rev-vdW-DF2 run on S₄SiSn₂ [P2₁/c], Au_{Sn} defect (3-fold site), 1 in 8 finished: calculated largest Eg near the Fermi energy = 1.036 eV, calculated E_gap (HOMO-LUMO) = 0.033 eV [measured: undoped S4SiSn2 (monoclinic, P21/c): band gap 2.0 eV]
PET-MAD-S 1.6 (machine-learned potential) run on PtCuAl3 [P3m1] (remark: without LO-TO splitting) finished: ω_max(Γ) = 378 1/cm
PET-MAD-S 1.6+D3(BJ) (machine-learned potential) run on Al5In3P6As2 [C2] finished: incompressibility = 72 GPa
MACE-MPA-0 (machine-learned potential) run on CoPW [Pnma] finished: average volume per atom = 12.0 Å³ per atom